- wet-etch reaction in which HF in water breaks the Si-Si bond of silicon modeled as a Si(SiH$_3$)F$_2$-SiH$_3$ cluster, 6 further explicit waters, etchant at 1 mol/L, associative path: ωB97M-V/C-PCM//B3LYP-D4 (remark: this method missed its lab check; the change with temperature is unreliable; B3LYP-D4 and ωB97M-V disagree, so the saddle may be misplaced) log10 of the pseudo-first-order Eyring rate constant per bond in s⁻¹ at 80 °C and 1 mol/L etchant -1.7
- isolated neutral Si–Sn atom pair, lowest electronic state found, classical scattering by the repulsive part of the potential, by centre-of-mass energy: scalar-relativistic r²SCAN (remark: not checked against measurements) momentum-transfer cross section at 100 eV 3.86 Å², momentum-transfer cross section at 300 eV 2.35 Å², momentum-transfer cross section at 1000 eV 1.23 Å²
- β-Si3N4 (P63/m), Si on N's site, charge +2, spin 1/2, on the N site with 3 Si at a mean 1.73 Å, about C1 symmetry, nucleus: Si with 3 N at 1.69 to 1.72 Å and 1 Si at 2.21 Å, 2.21 Å from the atom with the most spin: HSE06 hybrid DFT (remark: the isotropic part lacks core polarization) smallest-magnitude principal value of the ²⁹Si hyperfine tensor -16.0 MHz, median-magnitude eigenvalue of A(²⁹Si) -16.3 MHz, largest-magnitude principal value of the ²⁹Si hyperfine tensor -28.9 MHz
- gas-phase dissociation FeCpEt(CO) → FeEt(CO) + Cp: r²SCAN-D4//ωB97X-D3(BJ) (remark: not checked against measurements; a ground state's spin is unsure) dissociation energy at 0 K 3.56 eV
- ionization equilibrium [TeO(HO$_2$)(OH)$_4$]⁻ ⇌ H⁺ + [TeO$_2$(HO$_2$)(OH)$_3$]²⁻ in water, ligand, in any protonation state: peroxide: ωB97M-V/C-PCM//B3LYP-D4 with no outer waters and a literature proton hydration energy (remark: the same calculation in ωB97M-V/SMD missed its lab check) pKa (25 °C) 14.5
- elementary step CH$_3$C(O)$_2$CHC(CH$_3$)O* + * → CH$_3$C(CH)O* + CH$_3$C(O)O* on Cu(111): rev-vdW-DF2 breaking C–C bond length in the transition state 1.91 Å, magnitude of the imaginary vibrational wavenumber at the saddle point, slab kept rigid 359 1/cm, net QTAIM charge on the adsorbate in the transition state -1.52 e, zero-point energy contribution to the forward activation barrier -0.07 eV
- w-ZnO:Ca with Ca at 8.33% of cation sites, (0001) film at +3% biaxial strain, one quasi-random Zn44Ca4O48 cell: DFT-LDA (remark: the same calculation in r2SCAN+rVV10 missed its lab check) ordinary component of the high-frequency dielectric tensor, E ⊥ c 4.80, ε∞ (E ∥ c) 4.78
- reactant complex of the gas-phase insertion Pt(CH3)2(cod) + SiF2 → Pt(SiF2CH3)(CH3)(cod), singlet; cod: 1,5-cyclooctadiene: ωB97X-D3(BJ) relative entropy at 298 K and 1 bar (vs. separated reactants) -166.9 J/(mol K), Hirshfeld fragment charge (first reactant) 0.23 e
- gaseous MoO(Me-amd), name: (N,N'-dimethylacetamidinato)oxomolybdenum: binary-encounter-Bethe (BEB) theory on Hartree-Fock orbitals with an ωB97M-V threshold (remark: not checked against measurements; Hartree-Fock's electronic state may differ from DFT's) total ionization cross section at an incident electron energy of 8 eV 0.225 Å², total ionization cross section at an incident electron energy of 10 eV 0.622 Å², total ionization cross section at an incident electron energy of 12 eV 1.29 Å², total ionization cross section at an incident electron energy of 15 eV 2.84 Å², total ionization cross section at an incident electron energy of 20 eV 6.57 Å², total ionization cross section at an incident electron energy of 30 eV 12.5 Å²
- gas-phase reaction RhCl(cod) + H2 → RhH(cod) + HCl, cod: 1,5-cyclooctadiene: CCSD(T)//PBE0-D3(BJ) (remark: not checked against measurements) enthalpy of reaction at 298 K 128.3 kJ mol⁻¹
- Ga–O hydrolysis (cluster: Ga(OH)F(H$_2$O)-OGa(OH)$_2$(H$_2$O), model for: Ga$_2$O$_3$, reagent and solvent: water), 3 further explicit waters, in pure water, hydrolysis: ωB97M-V/C-PCM//B3LYP-D4 (remark: this method missed its lab check; the change with temperature is unreliable; the metal has fewer neighbors than in many solids, so may react far more easily than its film; the metal may hold too few waters; ωB97M-V's barriers on metals are below measured ones; forms with a further bridge, which can be much lower, were left out) common logarithm of the transition-state theory (TST) rate per bond per second in pure water at 80 °C 8.5, common logarithm of the transition-state theory (TST) rate per bond per second in pure water at 160 °C 8.2
- vanadium disilicide(11-20) surface (P6$_2$22), outer planes as cut: VSi2/V2Si2/Si2/VSi2 at depths of 0.0/1.1/1.2/2.3 Å: optB88-vdW//rev-vdW-DF2 (remark: not checked against measurements) surface energy per unit area 2.19 J m⁻²
- free-standing Hf$_{0.5}$Zr$_{0.5}$O$_2$ slab (parent phase: monoclinic P21/c, orientation: (101), cation layers: 8), Hf and Zr in alternate planes, bare: r²SCAN+rVV10 (remark: not checked against measurements) ⟨d$_{bond}$⟩ in cation layer 1 from the surface (both faces averaged) 2.028 Å, ⟨d$_{bond}$⟩ in cation layer 2 from the surface (both faces averaged) 2.112 Å, ⟨d$_{bond}$⟩ in cation layer 3 from the surface (both faces averaged) 2.131 Å, ⟨d$_{bond}$⟩ in cation layer 4 from the surface (both faces averaged) 2.133 Å
- unpassivated clean GaP(110) surface, reaction Be (adatom) + Ga (top layer) → Be (top layer) + Ga (adatom) (an adatom's exchange into the top layer), 1.25 nm² cell: transition-state theory on HSE06-D3(BJ)//r²SCAN+rVV10 (remark: not checked against measurements) log10 k (s⁻¹) for barrier crossing starting from an intermediate, 400 °C 7.7, log10 k (s⁻¹) for barrier crossing starting from an intermediate, 550 °C 8.6, log10 k (s⁻¹) for barrier crossing starting from an intermediate, 700 °C 9.3
- an O vacancy with added N near the interface of amorphous HfO2 on amorphous In3GaZn2O8, 6.4 Å into the amorphous In3GaZn2O8 from interface 1: HSE06 hybrid DFT (remark: one site in one model; this method missed its lab check) A$_{iso}$(14N) of the atom with the highest spin population, q = +3 23.3 MHz
- reaction CpH* → (Cp)* + H* on Si-terminated hexagonal MoSi2(10-11): r²SCAN+rVV10//rev-vdW-DF2 (remark: the same calculation in rev-vdW-DF2 missed its lab check) transition-state energy relative to the adsorbed reactant 1.00 eV, E$_{TS}$ relative to the gas-phase reactant -0.53 eV
- isolated neutral Ga–Sn atom pair, lowest electronic state found: scalar-relativistic r²SCAN energy of the next electron configuration found above the lowest at 1.8 Å separation 0.71 eV, energy of the next electron configuration found above the lowest at 2 Å separation 0.03 eV, energy of the next electron configuration found above the lowest at 2.2 Å separation 0.49 eV, energy of the next electron configuration found above the lowest at 2.4 Å separation 0.87 eV
- silicon, Fe interstitial adjacent to a substitutional Zn impurity, charge 0, spin 2, about Cs symmetry, nucleus: Si with 4 Si at 2.36 to 2.40 Å and 1 Fe at 2.91 Å, 2.91 Å from the atom with the most spin, mean of 2 alike: r²SCAN on HSE06 geometries local spin population from Voronoi analysis 0.001 electrons
- bixbyite yttria, B incorporated on the Y sublattice, on the 8a site with 6 O neighbours at a mean 2.28 Å: DD-RSH-CAM (remark: this charge state isn't settled) d$_{min}$(B–O), q = +4 1.38 Å, distance of the B atom from the lattice site, charge +4 1.22 Å, d$_{min}$(B–O), q = +3 1.37 Å, distance of the B atom from the lattice site, charge +3 1.30 Å, d$_{min}$(B–O), q = +1 1.37 Å, distance of the B atom from the lattice site, charge +1 1.28 Å
- H/TiN(100) with 22.4 H atoms nm⁻² adsorbed on the originally clean surface, removal of one surface atom as NH3(g), 0.71 nm² cell: rev-vdW-DF2//r²SCAN+rVV10 (remark: not checked against measurements; a rebuilt layer, which a real surface needn't reach; an upper bound) ΔE$_{removal}$ at the most favorable site found, with any ligands drawn from the surface 1.08 eV
- InGaZnO$_4$ quenched into the amorphous state at 270 K ps⁻¹, O atom (neighbours Zn at 1.92 Å (which has 4 O), Zn at 1.97 Å (5 O), Zn at 2.07 Å (5 O), In at 2.13 Å (5 O); 2.47 Å from the defect) at interstitial H (charge 0; as H on metal; nearest metals Zn at 1.8 Å, Ga at 2.0 Å, Zn at 2.7 Å, In at 3.1 Å and Ga at 3.1 Å): LAK on r²SCAN geometries (remark: a learned potential made the glass; the structure isn't a minimum in HSE06; this form is never the stable one in HSE06) s contribution to the local spin moment in the PAW sphere 0.003 electrons, p-projected spin density integrated over the atomic PAW sphere 0.079 electrons
- the gas-phase reaction Al(N(CH3)2)2Cp → Al(CH3NCH2)Cp + HN(CH3)2: transition-state theory on ωB97M-V//PBE0-D3(BJ) with Lindemann falloff (remark: this method missed its lab check on main-group rates; the saddle lies below the separated products) log10(k$_{uni}$/s⁻¹) at 300 °C, 100 Pa N$_2$ buffer gas -6.7
- wurtzite AlN co-doped with Mg (8.33% of cation sites) and Ti (8.33% of cation sites), (0001) film at -1% biaxial strain, one quasi-random Al40Mg4Ti4N48 cell, single domain: DFT-LDA (remark: not checked against measurements) e$_{33}$ 1.77 C/m², e$_{31}$ -0.72 C/m², e$_{15}$ -0.38 C/m², clamped-film piezoelectric coefficient e$_{31}$,f -1.39 C/m²
- aluminum nitride (P6$_3$mc), recoiling N atom, wurtzite structure, bonded to 4 Al, 192-atom cell at 0 K, kicked along [-1 0.57 0.43 0.55], 33° from pointing at a bonded neighbour, on a line that passes 1.0 Å from the Al atom 1.6 Å ahead: r²SCAN molecular dynamics peak kinetic energy of any non-PKA atom (11.9 eV recoil) 2.6 eV, peak kinetic energy of any non-PKA atom (17.2 eV recoil) 3.5 eV, peak kinetic energy of any non-PKA atom (18.8 eV recoil) 3.7 eV, peak kinetic energy of any non-PKA atom (20.6 eV recoil) 3.9 eV
- gas-phase dissociative electron attachment e⁻ + C2H3F → CH2=CF + H⁻, parent molecule: fluoroethylene: CCSD(T)//ωB97X-D3(BJ) (remark: not checked against measurements) 0 K thermochemical threshold energy 4.06 eV
- LaRu$_3$Si$_2$ (P6/mmm), r2SCAN structure: HSE06 hybrid DFT (ρ₀λ)_a, constant mean free path 67.4 ×10⁻¹⁶ Ω m², resistivity–mean free path product for transport along c, constant-λ approximation 19.7 ×10⁻¹⁶ Ω m², ρ$_{0λ}$ from the directionally averaged conductivity in the constant-mean-free-path approximation 37.3 ×10⁻¹⁶ Ω m²
- single Al adatom at a B-type step on Al(111) with Si in every other edge site: transition-state theory on RPBE with r²SCAN+rVV10's prefactor (remark: the same calculation in r2SCAN+rVV10 missed its lab check on barriers; a lower route may have been missed; the added element's arrangement is assumed; the prefactor is assumed, and may be tenfold off; only a scale, as the barrier is under 3 kT) k$_{ex}$,down per path (T = 25 °C) 2.5e+11 s⁻¹, k$_{ex}$,down per path (T = 100 °C) 4.3e+11 s⁻¹, k$_{ex}$,down per path (T = 250 °C) 8.3e+11 s⁻¹, k$_{ex}$,down per path (T = 400 °C) 1.2e+12 s⁻¹
- first intermediate in the aqueous cleavage of the Ga-O bond of Ga(OH)2(H2O)-OSi(OH)3 (a cluster model of a silicate of Ga) by HCl, 3 further explicit waters, etchant at 1 mol/L, its parts already together, a path on which the metal first binds the new group; at this point: with the bond whole and a new group other than water on the metal: ωB97M-V/SMD//B3LYP-D4 Wiberg index of the scissile Ga–O bond to the leaving group 0.63, IAO charge on the central Ga atom 1.24 e, IAO partial charge of the leaving oxygen atom -1.02 e, new-bond Ga–Cl Wiberg index 0.85
- the gas-phase oxidative addition RhH(CO)3 + HCl → RhH2Cl(CO)3: PW6B95-D3(BJ)//ωB97X-D3(BJ) (remark: the same calculation in ωB97M-V missed its lab check on activation energies) activation enthalpy at 298 K relative to the separated reactants on the singlet surface 53.6 kJ mol⁻¹
- 6-cation-layer α-Al$_2$O$_3$(11-20) slab (corundum, R-3c) in vacuum, indexed on a 4.8 × 4.8 × 13.0 Å cell, with 2 × (O replaced by NH) on each face per 36 Å² cell: one-shot HSE06 on r²SCAN+rVV10 orbitals and geometries (remark: not checked against measurements) surface energy per unit area (mean of both faces, relative to the crystal and free NH3 and H2O at 0 K) 2.81 J m⁻², energy relative to the bulk α (corundum, R-3c) phase and free NH3 and H2O at 0 K 518.7 meV per cation, energy per O-to-NH exchange on the clean film by reaction with NH$_3$ and loss of H$_2$O (products minus reactants) 0.753 eV
- monoclinic P21/c Hf$_{0.75}$Zr$_{0.25}$O$_2$ with 6.25% cation-site La doping and 1.56% of O sites vacant for charge compensation, stress-free, one quasi-random Hf23Zr7La2O63 cell: r2SCAN meta-GGA (remark: not checked against measurements) ε$_∞$ (mean) 4.61
- substitution of C$_6$H$_5$N$_3$ for H$_2$O in aqueous [Mn(H$_2$O)$_6$]²⁺ to form [Mn(C$_6$H$_5$N$_3$)(H$_2$O)$_5$]²⁺, ligand, in any protonation state: benzotriazole: ωB97M-V/SMD//B3LYP-D4 with no outer waters (remark: this method missed its lab check; the method's mean absolute error on like measurements is 8.1 log units) log K for binding at 25 °C -0.8, standard free energy of reaction (ΔG°_r, 25 °C) 4.4 kJ mol⁻¹